optB88-vdW//rev-vdW-DF2 predicts that the reaction Rh(C2H4)(Cp)* → Rh(C2H4)* + (Cp)* on Rh(100) (remark: the same calculation in rev-vdW-DF2 missed its lab check; a bond is so stretched that an adsorbate may be little more than its pieces; a pose with a barely broken bond is lower; the barrier may be far too high, as the path may not begin at the reactant's lowest pose) has an activation energy (Ea) relative to the adsorbed reactant state of 0.67 eV.